Q: What does HSE give for As$_{O}$ in baddeleyite-type hafnium(IV) oxide (charge +2, spin 1/2, on the O site with 3 Hf at a mean 2.08 Å, about C1 symmetry, nucleus: Hf with 6 O at 2.04 to 2.19 Å and 1 As at 2.56 Å, 2.56 Å from the atom with the most spin) (remark: this charge is never the stable one; the isotropic part lacks core polarization)?
A: The ¹⁷⁷Hf principal hyperfine coupling constant (smallest in magnitude) is 11.8 MHz, the intermediate-magnitude principal value of the ¹⁷⁷Hf hyperfine tensor is 13.2 MHz and the ¹⁷⁷Hf HFC principal value A$_{ii}$ (greatest in magnitude) is 27.7 MHz.